## CaScO4B (110) surface [Pnma], outermost layer a half-occupied layer of O, subsurface B
r²SCAN results
filled surface-state level above Ev: 0.20 eV
depth of empty surface states below the conduction band minimum: 0.25 eV
direction-averaged surface stress (tensile positive): 0.8 N/m

## Pb2K6O5 (101) surface [P-1], outermost layer KPbO, subsurface O
r²SCAN results
filled surface-state level above Ev: 0.57 eV
depth of empty surface states below the conduction band minimum: 0.83 eV
direction-averaged surface stress (tensile positive): 0.2 N/m

## MoLa2N4 (011) surface [P21/c], outermost layer N, subsurface N and LaN
r²SCAN results
filled surface-state level above Ev: 0.24 eV
depth of empty surface states below the conduction band minimum: 0.34 eV
direction-averaged surface stress (tensile positive): 0.3 N/m

## NaH [Fm-3m], (110) surface, ending in half a plane of NaH over NaH
r²SCAN results
filled surface-state level above Ev: 0.13 eV
direction-averaged surface stress (tensile positive): 0.2 N/m

## orthorhombic magnesium silicon nitride (110) surface [Pna21], outermost layer MgN, subsurface Mg
r²SCAN results
filled surface-state level above Ev: 1.01 eV
depth of empty surface states below the conduction band minimum: 1.53 eV
direction-averaged surface stress (tensile positive): 1.1 N/m

## double perovskite CrMn2SbO6 (101) surface, outermost layer O, subsurface O, O and Mn2CrSb
r2SCAN+U results
filled surface-state level above Ev: 0.52 eV
depth of empty surface states below the conduction band minimum: 0.69 eV
direction-averaged surface stress (tensile positive): -0.6 N/m

## BiMnS2Cl [Pnma], (001) surface, ending in Mn over S
r²SCAN results
filled surface-state level above Ev: 0.17 eV
direction-averaged surface stress (tensile positive): -1.7 N/m

## zinc-blende boron nitride (110) surface, outermost layer BN, subsurface BN
r²SCAN results
filled surface-state level above Ev: 0.31 eV
depth of empty surface states below the conduction band minimum: 1.57 eV
direction-averaged surface stress (tensile positive): 0.5 N/m

## NaPr2OsO6 [P21/c], (010) surface, ending in O over O and Pr
r²SCAN results
remark: 4f levels left out
filled surface-state level above Ev: 0.27 eV
direction-averaged surface stress (tensile positive): 0.0 N/m

## Ba2P7Br [P21/m], (100) surface, ending in Br over Ba and 2 P
r2SCAN+rVV10 results
filled surface-state level above Ev: 0.16 eV
direction-averaged surface stress (tensile positive): 0.0 N/m

## Sr2CoSi2O7 [P-421m], (110) surface, ending in half a plane of Co over 2 O
r2SCAN+U results
filled surface-state level above Ev: 0.15 eV
depth of empty surface states below the conduction band minimum: 0.50 eV
direction-averaged surface stress (tensile positive): 0.8 N/m

## CaWO4 [I41/amd], (110) surface, ending in 2 O over CaW
r²SCAN results
filled surface-state level above Ev: 0.26 eV
direction-averaged surface stress (tensile positive): 1.0 N/m

## CsP7 [Pbcm], (110) surface, ending in P over 3 P (out of 7 P), half a plane of P, 2 P, 2 P, half a plane of P, 4 P (out of 7 P) and 2 Cs
r2SCAN+rVV10 results
filled surface-state level above Ev: 0.68 eV
direction-averaged surface stress (tensile positive): -0.1 N/m

## GdAG garnet (110) surface, outermost layer a half-occupied layer of Al, subsurface O
r²SCAN results
filled surface-state level above Ev: 0.74 eV
depth of empty surface states below the conduction band minimum: 0.27 eV
direction-averaged surface stress (tensile positive): -1.4 N/m

## Nd3Si2S8Br (20-1) surface [C2/c], outermost layer S, subsurface S, S and S
r²SCAN results
remark: 4f levels left out
filled surface-state level above Ev: 0.12 eV
direction-averaged surface stress (tensile positive): 0.9 N/m

## cubic yttrium oxyfluoride (110) surface [F-43m], outermost layer YOF, subsurface YOF
r²SCAN results
filled surface-state level above Ev: 0.54 eV
depth of empty surface states below the conduction band minimum: 1.22 eV
direction-averaged surface stress (tensile positive): 1.2 N/m

## hexagonal perovskite rubidium nickel chloride (21-30) surface, outermost layer Cl, subsurface Cl, Rb and Cl
r2SCAN+U results
filled surface-state level above Ev: 0.57 eV
depth of empty surface states below the conduction band minimum: 0.14 eV
direction-averaged surface stress (tensile positive): -0.1 N/m

## Ba(N3)2 (barium azide) [P21/m], (011) facet, outermost layer 4 N, subsurface N
r²SCAN results
filled surface-state level above Ev: 0.38 eV
direction-averaged surface stress (tensile positive): 0.3 N/m

## ordered In0.5Al0.5N (101) surface [I-42d], outermost layer a half-occupied layer of N, subsurface In
r²SCAN results
filled surface-state level above Ev: 0.44 eV
depth of empty surface states below the conduction band minimum: 0.52 eV
direction-averaged surface stress (tensile positive): -0.2 N/m

## thortveitite-type magnesium pyroarsenate (111) surface [C2/m], outermost layer O, subsurface O and Mg
r²SCAN results
filled surface-state level above Ev: 0.24 eV
depth of empty surface states below the conduction band minimum: 0.38 eV
direction-averaged surface stress (tensile positive): 1.2 N/m

## TlCs (001) surface [Fddd], outermost layer Cs, subsurface Cs and 2 Tl
r²SCAN results
filled surface-state level above Ev: 0.14 eV
direction-averaged surface stress (tensile positive): 0.2 N/m

## beta-copper gallium oxide (100) surface, outermost layer O, subsurface Ga, O and Cu
r²SCAN results
filled surface-state level above Ev: 0.21 eV
depth of empty surface states below the conduction band minimum: 0.18 eV
direction-averaged surface stress (tensile positive): 0.7 N/m

## In4GeS4 (111) surface [Pa-3], outermost layer a half-occupied layer of S, subsurface 3 S
r²SCAN results
filled surface-state level above Ev: 0.72 eV
depth of empty surface states below the conduction band minimum: 0.39 eV
direction-averaged surface stress (tensile positive): 0.3 N/m

## GaPO4 [C2221], (011) surface, ending in 2 O over O
r²SCAN results
filled surface-state level above Ev: 1.24 eV
depth of empty surface states below the conduction band minimum: 0.12 eV
direction-averaged surface stress (tensile positive): 0.5 N/m

## β-Zn2V2O7 [C2/m], (010) surface, ending in Zn over 2 O
r²SCAN results
filled surface-state level above Ev: 0.12 eV
direction-averaged surface stress (tensile positive): 0.7 N/m

## Sr2ZnGe2OS6 [P-421m], (201) surface, ending in S over S
r²SCAN results
filled surface-state level above Ev: 0.90 eV
direction-averaged surface stress (tensile positive): 0.3 N/m

## MgBa2TeO6 (100) surface [Fm-3m], outermost layer a half-occupied layer of Ba, subsurface O
r²SCAN results
filled surface-state level above Ev: 0.33 eV
direction-averaged surface stress (tensile positive): 2.5 N/m

## MgZnO2 [I-42d], (110) surface, ending in MgZnO2 over MgZnO2
r²SCAN results
filled surface-state level above Ev: 0.22 eV
direction-averaged surface stress (tensile positive): -0.7 N/m

## C10H20CaN2O8S2 (112) surface [P-1], outermost layer O, subsurface H
r2SCAN+rVV10 results
filled surface-state level above Ev: 0.36 eV
direction-averaged surface stress (tensile positive): 0.1 N/m

## ordered inverse spinel magnesium indium oxide (210) surface [P4122], outermost layer a half-occupied layer of Mg2O4, subsurface MgIn3O4
r²SCAN results
filled surface-state level above Ev: 0.65 eV
direction-averaged surface stress (tensile positive): 0.7 N/m

## popovite (Cu5O10As2), (111) facet, outermost layer O, subsurface O
r²SCAN results
filled surface-state level above Ev: 0.11 eV
direction-averaged surface stress (tensile positive): 0.4 N/m

## SnF4 (tin(IV) fluoride) [I41/amd], (112) facet, outermost layer F, subsurface F and Sn
r²SCAN results
filled surface-state level above Ev: 0.14 eV
direction-averaged surface stress (tensile positive): 0.4 N/m